DFT results

compound & system & method & remark & log10 permeability coefficient (mol m⁻¹ s⁻¹ Pa⁻¹) for that cell at 25 °C, dilute gas \\
\hline
amorphous SiO2 of low density & one Xe atom, at one cell's bottleneck, in a ring of 10 Si and 10 O atoms, centred 2.04 Å from the nearest atom of the undisturbed glass, closest contact Xe to O 2.93 Å & transition-state theory on r2SCAN+rVV10 & not checked against measurements; the glass is a bond-switching model; may hold only below about 10^4 Pa; uncertain by an order of magnitude or more; a real film may be far more permeable & -41.6 \\